First-principles data

r²SCAN+rVV10 gives a top Al atom (originally bonded to 3 O and 3 F) carrying 1 SCH3 (the surface has 1 F fewer) on F-terminated α-Al2O3(0001) (15.3 F/nm²) (in-plane supercell area: 1.37 nm2) a Bader charge on Al of 2.58 e, a Σq_Bader over the ligands of -0.72 e, an outward movement of the Al atom of 0.07 Å, a shortest bond distance from the Al atom to the surface of 1.77 Å and a number of bonds still linking the Al atom to the surface of 5.
DFT-r2SCAN gives aluminum at the carbon position (AlC) in orthorhombic silicon carbodiimide nitride (space group Aea2, orthorhombic) an aluminum Bader net charge at a total defect charge of -3 of 2.37 e.
r²SCAN+rVV10 predicts that the added Al atom (originally bonded to 5 F) carrying 3 OH (the surface has 3 F fewer) on α-AlF3(01-12) with one added AlF3 unit (1.92 nm² cell) (remark: a state is an ion pair, not a neutral adsorbed molecule) has a Bader charge on Al of 2.60 e, a Σq_Bader over the ligands of -2.55 e, an outward movement of the Al atom of 0.15 Å and a number of bonds still linking the Al atom to the surface of 0.